{"compound": "Sc3InAlN5", "space_group": "Imm2", "method": "r2SCAN meta-GGA", "remark": "without LO-TO splitting", "highest Γ-point phonon frequency [cm-1]": 695}
{"compound": "chalcopyrite ZnGeSb2", "method": "HSE06 hybrid DFT", "heat of formation [eV atom⁻¹]": -0.07}
{"compound": "NbW3", "space_group": "P4/mmm", "method": "PET-MAD-S 1.6 (machine-learned potential)", "VRH shear modulus G [GPa]": 102.8, "Young's modulus (Voigt–Reuss–Hill average) [GPa]": 263.3, "C11 [GPa]": 335.3, "C12 [GPa]": 134.0, "C13 [GPa]": 131.5, "C33 [GPa]": 342.8}
{"compound": "LaPtGe2Si", "space_group": "I4mm", "method": "r2SCAN meta-GGA", "ρ(300 K) [μΩ-cm]": 20.0}
{"compound": "CaVZnF6", "space_group": "P312", "system": "under biaxial strain of +3.6% in the (0001) plane", "method": "AM05", "largest single-site spin moment (m_max) [μ_B]": 2.697, "strain energy Es [meV per atom]": 9.653, "average in-plane stress (σxx + σyy)/2 (tensile > 0) [GPa]": 3.209}
{"compound": "LiMgBi", "space_group": "R-3m", "method": "MS-PBEl", "calculated E_gap [eV]": 0.83, "measured": "LiMgBi (antifluorite type, F-43m): band gap 0.4 eV"}
{"compound": "zircon-type lutetium phosphate", "system": "uniaxial strain ∥ [001]: -3%", "method": "r2SCAN meta-GGA", "calculated Eg^dir [eV]": 7.049, "measured": "unstrained LuPO4 (I41/amd): band gap 8.27 eV (approximate value)"}
{"compound": "RbLiCdS2", "space_group": "I-4m2", "method": "PET-OMat-S (machine-learned potential)", "remark": "without LO-TO splitting", "highest Γ-point phonon frequency [cm-1]": 313}